Computed values

TaWMo2S8 in P3m1, +1.5% biaxial strain in the (0001) plane by GFN1-xTB (tight binding) (remark: doubtful: it relaxed to a cell whose proportions differ from the given one's by over 8%) -> mean atomic volume 17.8 Å^3/atom
monoclinic Ge2 Se6 Sn1 in C2/m, No. 12 by r2SCAN+rVV10 (remark: doubtful: it relaxed to a cell whose proportions differ from the given one's by over 8%) -> mean atomic volume 24.6 Å^3/atom
rhombohedral Au1 H2 Li1 in R3̄m, No. 166, uniaxially strained by +1.5% along [0001] by PBEsol on HSE06 bands + SOC (remark: doubtful) -> orientation-averaged mobility of holes at 300 K 628.5 cm²/(V s), 300 K mobility of holes in the loading direction 135.0 cm²/(V s), average μh normal to the stress axis at 300 K 875.3 cm²/(V s)
rhombohedral Bi2 Zr3 in R3̄m, No. 166 by GGA-PBEsol -> density of states within about 0.2 eV of the Fermi energy 0.703 states/eV per atom, G_Hill 15.56 GPa, VRH Young's modulus 43.83 GPa, elastic stiffness constant C11 116.5 GPa, elastic stiffness constant C12 70.92 GPa, elastic stiffness constant C13 54.90 GPa
CaPtGe in Imm2 by SevenNet-0 (machine-learned potential) -> bulk modulus 76 GPa
trigonal Ga8 Se7 Te1 in P3m1, No. 156, uniaxially strained by +1.5% along [112̄0] by B3LYP+SOC -> calculated band gap 1.37 eV
monoclinic N1 Ti1 Zn1 Zr1 in P2/m, No. 10 by AM05 -> density of states within about 0.4 eV of the Fermi energy 0.564 states/eV per atom
trigonal N3 Y2 Zr1 in P3̄m1, No. 164 by HSE06 -> heat of formation -1.85 eV atom⁻¹
Sr2CaO3 in P-3m1 by G0W0+BSE -> index of refraction at 589 nm (excitons included) 1.954
trigonal Cl3 Cs2 Rb1 in P3̄m1, No. 164 by GGA-PBEsol -> mean atomic volume 39.0 Å^3/atom
RbCsSc2S4 in P-6m2 by r²SCAN -> calculated lowest direct band-gap energy E_dir 2.913 eV
monoclinic Lu6 P3 Se2 Te1 in C2/m, No. 12 by GGA-PBEsol -> elastic-constant Debye temperature TD 298.0 K
trigonal Ba3 O9 Pb1 Zr2 in P3̄m1, No. 164, -0.75% (0001) biaxial strain by GGA-PBEsol -> static k value 52.1
triclinic Br2 Cl1 In1 Tl1 in P1, No. 1 by r²SCAN -> G_Hill 3.52 GPa, VRH Young's modulus 9.84 GPa, Γ-point frequency of the computational cell's topmost phonon branch 221.0 cm^-1, Hill-averaged Poisson ratio 0.396, longitudinal sound velocity vl (polycrystalline) 2.049 km/s, polycrystalline shear wave velocity 0.849 km/s
cubic Ca3 O4 Sr1 in Pm3̄m, No. 221, (001) in-plane biaxial strain of +3%, no out-of-plane cell relaxation by EV93 -> average ε∞ 3.645, isotropically averaged refractive index n(λ → ∞) 1.909, birefringence (ne − no) 0.009
cubic Mg1 Te1 in F4̄3m, No. 216, uniaxially strained by -1% along [001] by PBEsol+D3(BJ)-ATM -> minimum optical phonon frequency ω_min at the Γ point (imaginary modes negative) 248.9 cm^-1, average ε∞ 5.618, isotropically averaged refractive index n(λ → ∞) 2.370, birefringence (ne − no) -0.005